| compound | space group | case | method | result |
|---|---|---|---|---|
| SnGa2Te4 | #97 | - | an independent-particle absorption spectrum (r2SCAN+rVV10, shifted to HSE06's gap) | IPA birefringence Δn(0) in the static limit 0.057; polarization anisotropy of the absorption onset 0.18 eV; static refractive index in the independent-particle approximation 3.85; IPA optical dielectric constant 14.84; photovoltaic efficiency limit for an absorber thickness of 50 nm 20.2 %; calculated absorption onset offset E_onset − E_g 0.18 eV |
| TlNbO2F2 | Cm | - | r2SCAN+rVV10 | formation energy per atom -2.73 eV atom⁻¹ |
| LiSiB6 | #64 | start: r²SCAN | GW (G0W0@r2SCAN) | calculated band-gap energy 2.55 eV |
| ScSbS3 | #62 | temperature: 300 | Boltzmann equation in PET-MAD, on a structure that the potential relaxed and DFT didn't | off-diagonal fraction κ_OD/κ_L at 300 K (phonon Boltzmann transport, MLFF) 4.63 %; proportion of heat-carrying phonon scattering due to 4-phonon interactions at 300 K (Peierls-Boltzmann equation, machine-learning force field) 7.5 %; κ-weighted median phonon MFP (MLIP, BTE, 300 K) 25.2 nm; a-axis lattice thermal conductivity at 300 K (BTE, machine-learned potential) 1.38 W/m-K; lattice contribution to the thermal conductivity along b at 300 K (Boltzmann transport, ML interatomic potential) 7.31 W/m-K; c-axis κ_lat at 300 K from Boltzmann transport with a machine-learned force field 1.74 W/m-K |